- CaO₆Ru₂Sr (#38), substitutional H on the O site (H_O) (site 2 of 4), 1/18 substitution: DFT-r2SCAN density of states within about 0.4 eV of the Fermi energy 0.649 states/eV per atom
- N₃Ti₂Zr (#164): DFT (LDA) density of states within about 0.4 eV of the Fermi energy 0.388 states/eV per atom
- Ni₉TiZr₂ (#123): r²SCAN+rVV10 (remark: doubtful: the average over energy may be far from the value at the Fermi level itself, and can even change the other way) density of states within about 0.4 eV of the Fermi energy 0.746 states/eV per atom
- Al₂CuNiRu₂ (#99), neutral Al monovacancy (V_Al) (14-fold site), 24-atom host supercell: DFT-HSE06 density of states within about 0.4 eV of the Fermi energy 0.648 states/eV per atom
- Ir₃Mo (#194), substitutional Ta on the Mo site (Ta_Mo), 1/6 substitution: HISS density of states within about 0.4 eV of the Fermi energy 0.427 states/eV per atom
- CrNb₅ (#65), substitutional Zr on the Nb site (Zr_Nb) (site 2 of 3), 5% Zr doping: DFT-r2SCAN density of states within about 0.4 eV of the Fermi energy 1.217 states/eV per atom
- Ag₁₂AlMg₃ (#123), neutral Ag monovacancy (V_Ag) (site 4 of 5), 32-atom host supercell: rMS-RPBEl density of states within about 0.4 eV of the Fermi energy 0.294 states/eV per atom
- PdPt₂Ta (#59), substitutional Zr on the Ta site (Zr_Ta), 1/8 substitution: r²SCAN+SOC density of states within about 0.4 eV of the Fermi energy 0.444 states/eV per atom
- rock-salt ScSe (Fm-3m): DFT (LDA) density of states within about 0.4 eV of the Fermi energy 0.664 states/eV per atom
- Ag₁₂AlZn₃ (#123): r²SCAN-L density of states within about 0.4 eV of the Fermi energy 0.294 states/eV per atom
- In₃Pd₂PtY₃ (#157), neutral H at an interstitial site (Hᵢ), 27-atom host supercell: DFT-HSE06 density of states within about 0.4 eV of the Fermi energy 0.503 states/eV per atom
- La₇Ni₁₆ (#42), substitutional Co on the Ni site (Co_Ni) (6-fold site), 1/32 substitution: DFT-r2SCAN density of states within about 0.4 eV of the Fermi energy 0.659 states/eV per atom